Calculated properties

crystal & space group & case & functional & remark & result & experimental value \\
\hline
TaCoGe2 & P4/nmm, no. 129 & in the HfCoGe2 lattice & SevenNet-0 (machine-learned potential) & - & elastic stiffness coefficient c44 60.05 GPa; ν_H 0.363; polycrystalline longitudinal elastic wave velocity v_l 4.455 km/s; polycrystalline transverse sound velocity 2.068 km/s; Debye temperature Θ_D from the average sound velocity 277.0 K & - \\
PtSe5SF2 & P1 & - & rev-vdW-DF2 & - & effective mass of electrons 0.81 mₑ & - \\
cotunnite HfO2 & Pnma & +3% biaxial strain in the (001) plane & HSE06 hybrid DFT & - & theoretical band-gap energy 5.04 eV & unstrained HfO2 (phase not stated): band gap = 5.8 eV (approximate) \\
Br & Cmce, no. 64 & - & HSE06+D3(BJ) & - & theoretical band-gap energy 2.18 eV & - \\
C20H18 & C2, no. 5 & - & rVV10 & - & theoretical band-gap energy 2.79 eV & - \\
C4H5N3Se & P-1, no. 2 & at 4.5 GPa & HSE06+D3 & - & theoretical direct band gap 4.223 eV & - \\
Y3As4 & I-43d, no. 220 & - & PET-OMat-S (machine-learned potential) & without LO-TO splitting & highest-frequency Γ mode without LO–TO splitting 190 1/cm & - \\
V4Mo3Ir & P4/mmm, no. 123 & - & LAK & - & near-Fermi-level density of states (DOS, window half-width ≈ 0.2 eV) 0.789 states/eV per atom & - \\
C5H9Cl4Hg2NO2 & P1 & - & rVV10 & doubtful: the cell isn't fully relaxed & reciprocal of the direction-averaged inverse hole effective mass 7.857 mₑ & - \\
CsCl-type PdAl & - & +0.8% (001) biaxial strain & GW (G0W0 from PBEsol) & - & theoretical band-gap energy 0.00 eV & - \\
HfPdNiAl & P-6m2, no. 187 & - & PET-OMat-S (machine-learned potential) & - & K_0 151 GPa & - \\
V3Re4Si & Pmmm, no. 47 & in the V3Mn4Si lattice & DFT (PBEsol) & - & theoretical band-gap energy 0.00 eV & - \\
Ag2FeCuP2O8 & P-4 & - & DFT (PBEsol) & without LO-TO splitting & highest-frequency Γ mode without LO–TO splitting 1016 1/cm & - \\
W3PtS6Se2 & P3m1, no. 156 & - & r2SCAN+rVV10 & - & average volume per atom 19.2 A^3/atom & - \\
Ga4BP5 & R3m, no. 160 & - & RS-DDH & - & theoretical direct band gap 1.300 eV & - \\
LaNiRuAl2 & P4/nmm, no. 129 & - & vdW-DF & - & near-Fermi-level density of states (DOS, window half-width ≈ 0.2 eV) 0.751 states/eV per atom & - \\